Calculated properties

Crystal	Symmetry	Functional	Result
Hf2TiPt4Sb4	I-42m	r²SCAN	Froehlich coupling parameter of the electron polaron 0.138; electron polaron binding energy E$_p$ 3.3 meV; electron-polaron mass m$_{pol}$ 0.36 m₀; dimensionless Fröhlich hole–phonon coupling constant 0.171; hole-polaron binding energy E$_b$ 4.0 meV; effective mass of the hole polaron 0.48 m₀
BaDy$_2$O$_4$	Pnma, no. 62	r²SCAN	Froehlich coupling parameter of the electron polaron 2.35; electron polaron binding energy E$_p$ 152 meV; electron-polaron mass m$_{pol}$ 1.1 m₀; dimensionless Fröhlich hole–phonon coupling constant 4.64; hole-polaron binding energy E$_b$ 312 meV; mean longitudinal optical phonon energy 63 meV